DFT results

PBE predicts that GdPd3 (Pm-3m) (+1.6% biaxial strain in the (110) plane) has a computed energy band gap of 0.00 eV.